IGZO (P2/m), P_O, with its cations ordered, on the O site with 2 Ga + 2 Zn neighbours at a mean 2.03 Å, net spin 1 μB at charge +2 and 0 μB at charge +1 by HSE (remark: one charge is never the lowest (negative U)) -> ΔQ in the one-dimensional configuration coordinate diagram (+2/+1) 3.18 amu^½ Å, max. atomic displacement, +2/+1 0.14 Å
4H-silicon carbide, Ni_Si, on the hexagonal site of Si, net spin 3 μB at charge -1 and 2 μB at charge -2 by HISS -> ΔQ in the one-dimensional configuration coordinate diagram (-1/-2) 0.66 amu^½ Å, max. atomic displacement, -1/-2 0.09 Å
β-Si3N4 (P63/m), interstitial H next to interstitial O, net spin 1 μB at charge 0 and 0 μB at charge -1, in a metastable form at charge 0 by HISS (remark: one charge is never the lowest (negative U)) -> ΔQ in the one-dimensional configuration coordinate diagram (0/-1) 2.91 amu^½ Å, max. atomic displacement, 0/-1 0.47 Å
monoclinic hafnia, Rh_Hf, net spin 1 μB at charge -2 and 0 μB at charge -3, in a metastable form at charge -3 by HISS -> ΔQ in the one-dimensional configuration coordinate diagram (-2/-3) 7.61 amu^½ Å, max. atomic displacement, -2/-3 1.02 Å
diamond cubic Si (Fd-3m), interstitial C next to interstitial H, net spin 0 μB at charge +1 and 1 μB at charge 0 by HISS -> ΔQ in the one-dimensional configuration coordinate diagram (+1/0) 1.81 amu^½ Å, max. atomic displacement, +1/0 0.31 Å
monoclinic ZrO2 (P21/c), Os on Zr's site, net spin 1 μB at charge -3 and 0 μB at charge -4, in a metastable form at charge -4 by DD-r2SCAN (remark: one charge is never the lowest (negative U); it has rearranged away from the named sites) -> ΔQ in the one-dimensional configuration coordinate diagram (-3/-4) 1.70 amu^½ Å, max. atomic displacement, -3/-4 0.10 Å
quartz (silicon dioxide) (P3221), Ir_Si, net spin 1 μB at charge -2 and 2 μB at charge -3, in a metastable form at charge -2 by HISS (remark: the spin is unsure; an unsure charge correction) -> ΔQ in the one-dimensional configuration coordinate diagram (-2/-3) 4.39 amu^½ Å, max. atomic displacement, -2/-3 0.36 Å
sapphire (aluminum oxide), P_O, net spin 1 μB at charge +4 and 0 μB at charge +3 by HSE (remark: it has rearranged away from the named sites; an unsure charge correction) -> ΔQ in the one-dimensional configuration coordinate diagram (+4/+3) 2.36 amu^½ Å, max. atomic displacement, +4/+3 0.36 Å